DFT results

- Ti2ReB2 (P4/mbm), (211) surface: r2SCAN surface energy 3.47 J m-2
- Cu2 Ge1 Te4 Zn1 (Pmn21), (120) surface: r2SCAN surface energy 0.34 J m-2
- Cs5 O6 Re1 (C2/m), (20-1) surface: r²SCAN+rVV10 (remark: may be polar) surface energy 0.48 J m-2
- Bi1 Ca1 O3 (P21/c), (012) surface: r²SCAN+rVV10 surface energy 0.98 J m-2
- AgInGeSe4 (I-4), (121) surface: r²SCAN+rVV10 (remark: may be polar) surface energy 0.64 J m-2
- Au2 Ca1 Zn3 (P6/mmm), (21-31) surface: r2SCAN surface energy 1.03 J m-2
- ordered Ge0.5Si0.5S2 (I-4), (112) surface: r²SCAN+rVV10 surface energy 0.76 J m-2
- Sr4Ta2O9 (P-3c1), (0001) surface: r2SCAN surface energy 0.61 J m-2